Computed values

Formula & System & Functional & Remark & NQCC C_Q for ¹⁷O [MHz] \\
\hline
InGaZnO$_{4}$ (amorphous) & O atom (bonded to 2 In and 1 Ga; 3.87 Å from the defect) at an O vacancy (charge 0; the missing O was bonded to 2 In and 1 Ga; nearest metals In at 1.9 Å, In at 1.9 Å, Ga at 3.0 Å, In at 3.1 Å and Ga at 3.5 Å) & LAK on r2SCAN geometries & such values missed their lab check; a learned potential made the glass & 4.66 \\